PET-OMat-S (machine-learned potential) gives BAl2InSb2As2 (space group P2) an energy of mixing ΔE_mix (reference states: BAl3Sb2As2 and BIn3Sb2As2, both in space group Cmm2) of 12.73 meV/atom.